Computed values

The band of the Hf-O stretch of OH bonded to Hf (mixed with the bend of OH bonded to Hf; one mode per cell) at the reacting site after the step Hf-O-H* + SiMe3(NMe2) → Hf-O-SiMe3* + HNMe2 (earlier: HfCl4 binds at O-H and loses Cl as HCl, then H2O replaces the grafted group's Cl with OH, releasing HCl (three times)) on α-cristobalite SiO2(101) with a single-silanol density of 4.9 nm⁻² (simulation cell of 1.6 nm²) was studied in PBEsol (remark: not checked against measurements; another conformer than in r2SCAN+rVV10; a dipole slope is far from the other methods'; the product may have lower forms), where its infrared intensity (per cell, field normal to the surface) equals 0.0 km/mol.